Computed values

formula, case, functional, Bader charge on the reacting W atom in the transition state [e], Bader charge on the reacting S atom in the transition state [e], Bader charge on the reacting Mo atom in the transition state [e], Bader charge on the reacting Cl atom in the transition state [e]
clean W(110) surface, "reaction [C8H17S]* + MoCl5 → Cl* + [C8H17S]MoCl4* at a full inhibitor layer of 1-octanethiol (bound by OctSH → C8H17S* + ½ H2; 6.1 per nm²), less one molecule per cell,, surface cell area 1.48 nm²", r²SCAN+rVV10, 0.22, -0.61, 1.07, -0.63